Simulation summary

formula; space group; system; method; remark; result
Al2 Cr1 Te4; #164; -; r2SCAN meta-GGA; -; atomic volume 31.0 Å³/atom
V11MnCN5H2; #8; -; r2SCAN meta-GGA; the magnetic order is undecided; "maximum local moment m_max 2.69 μ_B; magnetization 0.14 T; magnitude of the spin polarisation of the Fermi-level density of states 14 %; energetic preference for ferromagnetism over the lowest-lying alternative ordering 0.3 meV per magnetic atom"
Fe3 Mg2 O9 Sb1; #193; (0001) surface; r²SCAN+U; -; γ_surf 1.30 J m⁻²
Cl2 I1 Sb1; #2; -; HSE06 hybrid DFT; -; theoretical minimum vertical gap between the valence and conduction bands 3.58 eV